hexagonal AgBa2PF2 (P6_3/mmc, #194)
functional: r²SCAN
formation enthalpy: -2.50 eV atom⁻¹

defect chalcopyrite ZnGa2Te4
functional: r²SCAN
ε_∞: 9.09

trigonal Zr2BCl2 (P-3m1, #164)
functional: r²SCAN+D4
atomic volume: 19.5 Å³/atom

rhombohedral AgCdBr3 (R-3, #148)
functional: HSE06
formation enthalpy: -0.80 eV atom⁻¹